SevenNet-0 (machine-learned potential) gives Hg2SSe [R-3m] (in the unit cell of Pb2SSe) a single-crystal elastic constant C11 of 39.77 GPa, a single-crystal elastic constant C12 of 26.29 GPa, a single-crystal elastic constant C13 of 11.17 GPa, a single-crystal elastic constant C33 of 51.14 GPa and a single-crystal elastic constant C44 of -6.04 GPa. SevenNet-l3i5 (machine-learned potential) predicts that Zn2Ge2C3 [R3m] has a single-crystal elastic constant C11 of 204.7 GPa, a single-crystal elastic constant C12 of 123.0 GPa, a single-crystal elastic constant C13 of 49.82 GPa, a single-crystal elastic constant C33 of 204.8 GPa and a single-crystal elastic constant C44 of 8.69 GPa. PET-OMat-S (machine-learned potential) predicts that Pt3Cu3Al2 [R-3m] has a single-crystal elastic constant C11 of 209.1 GPa, a single-crystal elastic constant C12 of 160.6 GPa, a single-crystal elastic constant C13 of 84.94 GPa, a single-crystal elastic constant C33 of 128.1 GPa and a single-crystal elastic constant C44 of 2.93 GPa. MACE-MPA-0 (machine-learned potential) gives HfNbO4 [P-4m2] a single-crystal elastic constant C11 of 354.8 GPa, a single-crystal elastic constant C12 of 249.4 GPa, a single-crystal elastic constant C13 of 90.15 GPa, a single-crystal elastic constant C33 of 287.3 GPa and a single-crystal elastic constant C44 of -53.15 GPa. rVV10 predicts that CuGeO2 [P4/nmm] (remark: doubtful: the cell is unstable against strain in DFT) has a single-crystal elastic constant C11 of 160.7 GPa, a single-crystal elastic constant C12 of 130.7 GPa, a single-crystal elastic constant C13 of 12.70 GPa, a single-crystal elastic constant C33 of 35.12 GPa and a single-crystal elastic constant C44 of -38.07 GPa. DFT (PBE) predicts that Ta [Fm-3m] (remark: doubtful: the cell is unstable against strain in DFT) has a single-crystal elastic constant C11 of 115.7 GPa, a single-crystal elastic constant C12 of 228.1 GPa and a single-crystal elastic constant C44 of 65.52 GPa. DFT-LDA gives cuprite-type Ag2O a single-crystal elastic constant C11 of 104.1 GPa, a single-crystal elastic constant C12 of 103.1 GPa and a single-crystal elastic constant C44 of -3.79 GPa. PET-MAD-S 1.6 (machine-learned potential) gives BaSn2P2 [I4/mmm] a single-crystal elastic constant C11 of 70.34 GPa, a single-crystal elastic constant C12 of 31.13 GPa, a single-crystal elastic constant C13 of 16.94 GPa, a single-crystal elastic constant C33 of 68.09 GPa and a single-crystal elastic constant C44 of -1.03 GPa.